First-principles data

crystal  space group  case  functional  remark  top optical phonon [cm⁻¹]
NbLa2KO6  C2/m, monoclinic  (001) biaxial strain, ε = -1%  HSE06 hybrid DFT  without LO-TO splitting  814
ScFrSe2  P6_3/mmc, hexagonal  -  HSE06 hybrid DFT  without LO-TO splitting  290
BaHBrCl  Pm, monoclinic  (001) biaxial strain, ε = -1%  r2SCAN meta-GGA  without LO-TO splitting  4374
ordered Mg0.75Hg0.25Te  Pm, monoclinic  -  SevenNet-l3i5 (machine-learned potential)  without LO-TO splitting  222
Zn3Cu2Ni  P4/mmm, tetragonal  -  DFT (PBEsol)  without LO-TO splitting  249
AlCdAgS3  Cm, monoclinic  -  HSE06 hybrid DFT  without LO-TO splitting  477
YTlPbI6  P312  -  DFT (PBEsol)  without LO-TO splitting  158
CdZn3O2S2  C2, monoclinic  biaxially strained by +3% in the (001) plane, cell otherwise fixed  DFT (PBEsol)  without LO-TO splitting  414
ZnPtHfMg  F-43m, cubic  -  DFT (PBEsol)  without LO-TO splitting  274
Sr2SCl2  R-3m  -  rev-vdW-DF2  without LO-TO splitting  235
CuAg7  Fmmm, orthorhombic  -  WC  without LO-TO splitting  193
MnLiCsTe2  I-4m2, tetragonal  (001) biaxial strain, ε = -1.6%  HSEsol  not the ground state; without LO-TO splitting  330
ZrVMo  P3m1  on the lattice of ZrNbMo  HSE06 hybrid DFT  without LO-TO splitting  238
Ga4PAs2Bi  Amm2, orthorhombic  -  DFT (PBEsol)  without LO-TO splitting  320
ScInSe3  P21/m  -  DFT (PBEsol)  without LO-TO splitting  283
TaTiMn  Imma  -  PET-OMat-S (machine-learned potential)  without LO-TO splitting  421